{"formula": "HfWO₄", "sg": "I4₁md, no. 109", "xc": "DFT-r2SCAN", "lattice parameter a [angstrom]": 6.833, "c [angstrom]": 6.095, "theoretical density [g/cm3]": 9.952, "avg. NN distance rNN [angstrom]": 1.994, "minimum interatomic distance [angstrom]": 1.940}
{"formula": "Ru₂Co", "sg": "P3̄m1, no. 164", "case": "Pd_{Ru}, 1 in every 18 substituted", "xc": "DFT-r2SCAN", "lattice parameter a [angstrom]": 2.655, "c [angstrom]": 6.366, "average nearest-neighbor distance at the 12-coordinate dopant site [angstrom]": 2.680, "ΔV_atom/V_atom [%]": 0.310}
{"formula": "diindium pentatelluride(I)", "sg": "Cc, no. 9", "case": "Sn_{Te} (site 1 of 5), x_Sn = 10%", "xc": "r2SCAN+D3(BJ)", "lattice parameter a [angstrom]": 4.335, "lattice parameter b [angstrom]": 16.54, "c [angstrom]": 13.33, "average nearest-neighbor distance at the 3-coordinate dopant site [angstrom]": 3.068, "ΔV_atom/V_atom [%]": -3.685}
{"formula": "Hf₂Mo₃Cr", "sg": "R3̄m, no. 166", "xc": "DFT-r2SCAN", "lattice parameter a [angstrom]": 5.292, "c [angstrom]": 12.69}
{"formula": "Sc₃Cu₄Ge₄", "sg": "C2/m, no. 12", "xc": "DFT-r2SCAN", "lattice parameter a [angstrom]": 7.641, "lattice parameter b [angstrom]": 13.28, "c [angstrom]": 4.006}
{"formula": "chalcopyrite copper indium selenide", "sg": "I4̄2d, no. 122", "case": "Ru_{In}, 1 in every 8 substituted", "xc": "DFT-r2SCAN", "lattice parameter a [angstrom]": 5.788, "c [angstrom]": 11.50, "average nearest-neighbor distance at the 4-coordinate dopant site [angstrom]": 2.425, "ΔV_atom/V_atom [%]": -2.031}
{"formula": "Cr₂Ti₂WC₅", "sg": "R3̄m, no. 166", "case": "Bi_{W}, 1 in every 4 substituted", "xc": "DFT-r2SCAN", "lattice parameter a [angstrom]": 3.077, "c [angstrom]": 36.41, "average nearest-neighbor distance at the 6-coordinate dopant site [angstrom]": 2.299, "ΔV_atom/V_atom [%]": 3.205}
{"formula": "La₅Ni₂Al", "sg": "Fmmm, no. 69", "xc": "DFT-PBEsol", "lattice parameter a [angstrom]": 11.13, "lattice parameter b [angstrom]": 11.16, "c [angstrom]": 13.32}
{"formula": "LaIrNi₂", "sg": "R3m, no. 160", "xc": "DFT-r2SCAN", "lattice parameter a [angstrom]": 4.234, "c [angstrom]": 14.59, "theoretical density [g/cm3]": 9.865, "avg. NN distance rNN [angstrom]": 2.503, "minimum interatomic distance [angstrom]": 2.448}
{"formula": "Ga₃Al₃P₂As₄", "sg": "Pm, no. 6", "case": "Te_{As} (site 4 of 4), 1 in every 8 substituted", "xc": "DFT-r2SCAN", "lattice parameter a [angstrom]": 5.644, "lattice parameter b [angstrom]": 4.007, "c [angstrom]": 11.91, "average nearest-neighbor distance at the 4-coordinate dopant site [angstrom]": 2.701, "ΔV_atom/V_atom [%]": 2.163}
{"formula": "Ti₂As", "sg": "Pnma, no. 62", "xc": "DFT-r2SCAN", "lattice parameter a [angstrom]": 6.622, "lattice parameter b [angstrom]": 3.520, "c [angstrom]": 8.201, "theoretical density [g/cm3]": 5.929, "avg. NN distance rNN [angstrom]": 2.569, "minimum interatomic distance [angstrom]": 2.534}
{"formula": "Cd₂Zn₄S₃Se₃", "sg": "Pm, no. 6", "xc": "DFT-r2SCAN", "lattice parameter a [angstrom]": 6.985, "lattice parameter b [angstrom]": 3.987, "c [angstrom]": 9.893}